Calculated properties

1. tetragonal La2Rh4GaAl3 (P-4m2): DFT (PBEsol) ΔE_f -0.8 eV atom⁻¹